DFT results

Mg on Ga's site near the interface of Al2O3 on Al0.25Ga0.75N(0001), 3.5 Å into the Al0.25Ga0.75N from interface 1, the Ga face, (0001), of Al0.25Ga0.75N against Al2O3
functional: TASK
remark: one site in one model; shallow levels aren't counted
energetically favoured charge state with EF at the top of the Al0.25Ga0.75N valence band: 0.00 e
q(EF = E_CBM), Al0.25Ga0.75N: -1 e

In-Ga-O in the amorphous phase (In:Ga at. ratio 1:5), In atom (bonded to 5 O; to 6 O without the defect; 3.74 Å from the defect) at interstitial H (charge -1; as H on metal; nearest metals Ga at 1.6 Å, Ga at 2.3 Å, Ga at 2.4 Å, Ga at 2.8 Å and Ga at 3.0 Å)
functional: LAK on r²SCAN geometries
remark: such values missed their lab check, which had only other elements; a learned potential made the glass; usually not the lowest form at this charge
¹¹⁵In nuclear quadrupole coupling constant (C_Q): 341 MHz

solid Mn(hfac)2(C3H6O)2 (C3H6O has SMILES CC(C)=O), molecular crystal, space group Cc, an ordered model of a disordered crystal
functional: rev-vdW-DF2
remark: this method missed its lab check on differences between like compounds; probably too high, as the crystal has no thermal expansion or disorder; a very soft mode may overstate the entropy and pressure
ΔS_subl (T = 298 K, P = 1 bar): 324 J/(mol K)

Pd2Al3 (P-3m1), free-standing 0.98 nm diameter [2-1-10] nanowire, 20 atoms per repeat, as Al12Pd8, 300 K, current along the wire
functional: PBEsol on rescaled r²SCAN geometries
remark: not checked against measurements
Sharvin conductance at a Fermi-level offset of -0.2 eV: 8.41 G₀
Sharvin conductance at a Fermi-level offset of -0.1 eV: 8.33 G₀
Sharvin conductance at a Fermi-level offset of +0.1 eV: 8.26 G₀
Sharvin conductance at a Fermi-level offset of +0.2 eV: 7.74 G₀

w-AlN, boron–germanium defect pair (B_Al–Ge_Al), charge 0, spin 1/2, about C1 symmetry, nucleus: Ge with 4 N at 1.95 to 2.08 Å, part of the defect and with the most spin
functional: DD-PBE0 on HSE06 geometries
remark: this charge is never the stable one
⁷³Ge quadrupolar coupling constant: 26.6 MHz
Voronoi spin population of the atom: 0.289 electrons

Bi replacing B next to a vacant N site in a free-standing h-BN monolayer
functional: r²SCAN+rVV10 + SOC
remark: the conduction band edge is a weakly bound state; such values missed their lab check
(+1/0) thermodynamic transition level below the conduction band edge: 4.01 eV
(0/-1) thermodynamic transition level below the conduction band edge: 1.91 eV

Ti2AlC (P6_3/mmc), indium diffusion via vacancies, on the Al sublattice, in a pair with one Al vacancy
functional: optB86b-vdW on r²SCAN geometries
remark: not checked against measurements; activation energies built on it missed their lab check
Em in the (001) plane: 0.80 eV
peak energy of the highest impurity–vacancy exchange step, measured from the most strongly bound impurity–vacancy pair: 0.68 eV

cubic Sc2O3, oxygen-site bromine
functional: HSE06
remark: this method missed its lab check on levels
PL band width W(300 K) for hole capture by the 0 state: 0.67 eV

In-Zn-O in the amorphous phase (In:Zn at. ratio 1:2), O atom (bonded to 3 In and 1 Zn; 3.49 Å from the defect) at an O vacancy holding one H (charge +1; as H on metal; the missing O was bonded to 2 In and 2 Zn; nearest metals Zn at 2.0 Å, In at 2.1 Å, Zn at 2.1 Å, In at 2.5 Å and Zn at 2.9 Å)
functional: HSE06 on r²SCAN geometries
remark: such values missed their lab check; a learned potential made the glass; the sign means little, as η is near 1
¹⁷O quadrupolar coupling constant C_Q: -2.68 MHz

Ga-Zn-O in the amorphous phase (Ga:Zn at. ratio 1:5), O atom (bonded to 4 Zn; 3.99 Å from the defect) at an O vacancy (charge +2; the missing O was bonded to 4 Zn; nearest metals Zn at 2.3 Å, Zn at 2.4 Å, Zn at 2.6 Å, Zn at 3.3 Å and Zn at 3.4 Å)
functional: LAK on r²SCAN geometries
remark: such values missed their lab check; a learned potential made the glass
¹⁷O quadrupolar coupling constant C_Q: 0.86 MHz

SiMe4 adsorbed on fluorinated anatase TiO2(101), with 5.2 terminal F and 5.2 bridging F per nm², molecular adsorption, coverage 0.86 nm⁻²
functional: r²SCAN+rVV10
deformation energy of the substrate: 0.00 eV
deformation energy of the adsorbate: 0.00 eV
adsorbate-surface interaction energy E_int at the adsorbed geometry: -0.35 eV
non-local van der Waals contribution to the adsorption energy: -0.28 eV

a-InGaZnO (In:Ga:Zn = 1:1:4), O atom (bonded to 2 In and 2 Zn; 1.67 Å from the defect) at interstitial H (charge +1; as a hydroxyl; nearest metals Zn at 2.4 Å, Zn at 2.4 Å, Zn at 2.4 Å, Zn at 2.6 Å and In at 2.7 Å)
functional: LAK on r²SCAN geometries
remark: such values missed their lab check; a learned potential made the glass; includes a lasting rearrangement of the glass
¹⁷O quadrupolar coupling constant C_Q: -1.70 MHz